Calculated properties

The (100) face of orthorhombic HgCd$_{4}$SSe$_{4}$ [#44] (thickness t = 8.6 Å) was studied in vdW-DF2, where its IP equals 5.94 eV.
tetragonal AlAu$_{4}$Y$_{5}$ [#123] was studied in r2SCAN+SOC, where its atomic volume equals 23.1 Å^3/atom.
A Cd substitutional in copper (site fraction 1/27) was studied in DFT-PBEsol (remark: doubtful), where its electronic density of states near the Fermi level (within about 0.4 eV) equals 0.278 states/eV per atom.
A neutral vacant Ga site in tetragonal GaIrZr$_{4}$ [#97] (24-atom supercell) was studied in DFT-HSE06, where its electronic density of states near the Fermi level (within about 0.4 eV) equals 0.820 states/eV per atom.
Within GW (G₀W₀@r2SCAN), orthorhombic silver tricyanomethanide [#46] is found to have a theoretical widest gap in the density of states around E$_{F}$ of 5.950 eV and a theoretical HOMO-LUMO energy gap ΔE$_{HL}$ of 5.950 eV.
A neutral vacant Cd site (site 3 of 4) in trigonal ZnCd$_{2}$MgO$_{4}$ [#156] (48-atom supercell) was studied in DFT-PBEsol (remark: doubtful: the moment doesn't fit the electron count, so bands are partly filled on this k-mesh), where its total spin moment per cell equals 1.337 Bohr magnetons and its highest spin moment of any atom equals 0.322 Bohr magnetons.
Within DFT-PBEsol, the (10-11) surface of VCo6Ge6 [P6/mmm] (3.7 Å film) is found to have a specific surface energy of 1.73 J m⁻².
A Sc dopant on a Ti site in triclinic TiCa$_{4}$N$_{4}$ [#2] (site fraction 1/4) was studied in optB88-vdW (remark: doubtful: it includes the strain energy of another functional's geometry), where its substitutional energy equals 2.19 eV.
Within HISS, the (11-20) face of trigonal Ga$_{2}$In$_{2}$P$_{3}$As [#156] (thickness t = 6.0 Å) is found to have a theoretical E$_{gap}$ of 1.88 eV.
A Ga dopant on an In site in tetragonal InNi$_{2}$Np$_{2}$ [#127] (site fraction 1/6) was studied in DFT-HSE06 (remark: not the ground state; doubtful: it includes the strain energy of another functional's geometry), where its substitutional energy equals -0.62 eV.
The (101) face of tetragonal Zn$_{5}$Cu$_{4}$Rh [#123] (thickness t = 11.6 Å) was studied in HSEsol (remark: doubtful), where its electronic density of states near the Fermi level (within about 0.2 eV) equals 0.282 states/eV per atom.
Within DFT-r2SCAN, HfTa4Ti3Si4 [Amm2] is found to have a shear sound speed (polycrystalline) of 3.640 km s⁻¹ and a Θ$_{D}$ (elastic) of 475.1 K.